First-principles data

Calculations on Ag2 Se3 Si1 in Cmc2_1, orthorhombic with HSE06 yield a theoretical band gap of 1.57 eV.
With WC, we obtain for the (11-20) surface plane of F6 Rb2 Rh1 in P-3m1, trigonal (8.8 Å film) a theoretical band gap of 0.00 eV.
Calculations on the (10-10) surface plane of Mo4 Nb2 W3 in P-3m1, trigonal (7.7 Å film) with r²SCAN yield a theoretical band gap of 0.00 eV.
Calculations on Ni2 Si2 Ti1 in P4/nmm, tetragonal with r²SCAN yield a theoretical band gap of 0.00 eV.
Calculations on the (100) surface plane of Ba1 Pt1 Ti1 in P4/nmm, tetragonal (11.3 Å film) with MS-PBEl yield a theoretical band gap of 0.00 eV.
With r²SCAN, we obtain for the (100) surface plane of Li1 O6 Ru1 Sr2 in I4/m, tetragonal (10.9 Å film) a theoretical band gap of 0.00 eV.
With HSE06, we obtain for Ac1 Se2 Tl1 in R-3m, rhombohedral a theoretical band gap of 2.50 eV.
With HISS+SOC, we obtain for the (010) surface plane of O4 Pd1 Sr2 in Pbam, orthorhombic (9.8 Å film) a theoretical band gap of 3.03 eV.
With HSE06, we obtain for the (10-10) surface of Sc3RhGa3Si2 in P-62m (5.7 Å film) a theoretical band gap of 0.00 eV.
Calculations on the (010) surface plane of C1 Ge2 Si5 in Cm, monoclinic (3.7 Å film) with HSEsol yield a theoretical band gap of 0.57 eV.
With GLLB-SC, we obtain for Ba1 O1 S1 Zn1 in P3m1, trigonal a theoretical band gap of 4.14 eV. In the lab, Ba1 O1 S1 Zn1 (orthorhombic) shows a band gap of 3.9 eV.
With vdW-DF-cx, we obtain for Ge2 La3 Pt4 in C2/m, monoclinic a theoretical band gap of 0.00 eV.
With LDA, we obtain for Al1 P1 Se2 Te2 in P1, triclinic (remark: doubtful: it relaxed to a cell whose proportions differ from the given one's by over 8%) a theoretical band gap of 0.28 eV.
Calculations on the (101) surface plane of La2 Mg1 P2 in P4/mbm, tetragonal (10.6 Å film) with OFR2 (remark: doubtful: the gap is so narrow that the bands may be crossed or inverted) yield a theoretical band gap of 0.02 eV.
With HSE06, we obtain for Cd5SSe4 in Cm a theoretical band gap of 1.54 eV.
Calculations on Ag3 In3 Mg1 in R-3, rhombohedral with PBEsol yield a theoretical band gap of 0.00 eV.
With r²SCAN, we obtain for As2 Au1 Cu1 K4 in C2/m, monoclinic a theoretical band gap of 1.30 eV.
Calculations on the (100) surface of YTi2Al4 in I4/mmm (3.4 Å film) with rMS-RPBEl yield a theoretical band gap of 0.00 eV.
Calculations on a (110) film of FeCoZn (about 10 Å thick, with Ir for the outermost Co) with PBEsol+DMFT yield a theoretical band gap of 0.00 eV.
With r²SCANh, we obtain for ZnTe in P-1 a theoretical band gap of 2.16 eV. Measurements on ZnTe (phase not stated) find a band gap of 2.26 eV (300 K, direct; zincblende and wurtzite not distinguished).
With PBEsol, we obtain for the (100) surface plane of Mg5 Sc3 in I4/mmm, tetragonal (5.0 Å film) a theoretical band gap of 0.00 eV.
Calculations on the (101) surface of WRh3Al2 in P4/mmm (11.0 Å film) with HSE06 yield a theoretical band gap of 0.00 eV.
With r²SCAN, we obtain for Ag3 Au1 Pt4 W4 in I4mm, tetragonal a theoretical band gap of 0.00 eV.
With HSE06, we obtain for Cd1 Hg3 Mg2 O6 in P1, triclinic a theoretical band gap of 1.15 eV.